DFT results

| Formula | Space group | System | Method | Remark | Result |
|---|---|---|---|---|---|
| La2Zn3GaGe4 | C222 | Sr substituting for La, 1 in 6 | MACE-MPA-0 (machine-learned potential) | - | substitutional energy 0.4 eV |
| NbMoSe4 | - | sheet | optB86b-vdW | - | density of states within about 0.4 eV of the Fermi energy 0.573 states/eV per atom |
| Tl2SnF2Cl4 | C2/m | Hg substituting for Tl, 1 in 8 | r2SCAN+rVV10 | - | unit-cell edge length a 8.908 Å; b-axis lattice constant 9.878 Å; unit-cell parameter c 6.605 Å; average nearest-neighbor distance at the 2-coordinate dopant site 3.154 Å; volume change per atom -1.276 % |
| orthorhombic Ag2GeS3 | Cmc21, no. 36 | - | evGW0@r2SCAN | - | strong optical absorption onset E_onset at 10 μm⁻¹ 2.603 eV; reflectivity at 589 nm 24.44 %; optical constant n at 589 nm 2.951; k at 589 nm 0.104; optical constant n at 193 nm 2.302; k at 193 nm 1.482 |
| monoclinic MnTi2S4 | C2/m, no. 12 | - | r²SCAN | doubtful | density of states within about 0.2 eV of the Fermi energy 0.294 states/eV per atom; spin polarization near the Fermi level -79.72 %; maximum atom-resolved spin moment 4.211 Bohr magnetons |
| trigonal Sc2Au3In | P-3m1, no. 164 | neutral vacant Sc site (Va_{Sc}) (next to 8 Au and 6 In), 36-atom supercell | r²SCAN | - | mean radial shift ⟨Δr⟩ of the defect's first neighbours (negative if inward) 0.000 Å; maximum atomic displacement in the host lattice 0.185 Å |
| cubic Hf6In2N | Fm-3m, no. 225 | - | HLE17 | - | density of states within about 0.4 eV of the Fermi energy 0.869 states/eV per atom |
| tetragonal ZrCuGe2 | P4/nmm, no. 129 | Si-on-Ge substitution (Si_{Ge}) (4-fold site), 1 in every 16 substituted | r2SCAN+SOC | doubtful: it includes the strain energy of another functional's geometry | substitutional energy -0.1 eV |
| orthorhombic WMoIrAg | Pmm2, no. 25 | - | HSE | - | calculated bandgap 0.0 eV |
| tetragonal La2Ru3RhGe4 | P-4m2, no. 115 | neutral La self-interstitial (La_{i}), 30-atom supercell, referenced to the pure elements | r2SCAN+SOC | doubtful: it includes the strain energy of another functional's geometry | formation enthalpy 5.3 eV |
| monoclinic Hf7CrZn4N4 | Cm, no. 8 | - | HSE | - | magnetic moment 0.1 Bohr magnetons per atom |
| YPtAg2 | I4/mmm | - | WC | doubtful: it includes the strain energy of another functional's geometry | ΔEf -0.6 eV atom⁻¹ |
| rhombohedral Ni2AgSn4 | R-3m, no. 166 | Pt-on-Ni substitution (Pt_{Ni}), 1 in every 8 substituted | HISS | - | density of states within about 0.4 eV of the Fermi energy 0.262 states/eV per atom |
| tetragonal Mn2Pd3 | I4/mmm, no. 139 | - | HSE | not the ground state; doubtful: it includes the strain energy of another functional's geometry | ΔEf -0.6 eV atom⁻¹ |
| tetragonal CaIrCoSi2 | I-4m2, no. 119 | neutral vacant Si site (Va_{Si}), 25-atom supercell, referenced to the pure elements | r²SCAN | - | formation enthalpy 3.8 eV |
| orthorhombic Ti4InAg5Al6 | Fmmm, no. 69 | - | r²SCAN | - | volume per atom 17 Å³ per atom |